Calculated properties

## FeAu3 in I4/mmm
HISS results
volume: 16.8 Å³ per atom

## Au3W2Nb in P4/mmm
DFT (r2SCAN) results
energy of formation: 0.30 eV per atom

## GaAlIn2Te4 in Cm
GAM results
remark: doubtful: it relaxed to a cell whose proportions differ from the given one's by over 8%
energy of formation: -0.14 eV per atom

## Co2VSi3 in P-4m2
hybrid DFT (HSE06) results
computed band gap: 0.00 eV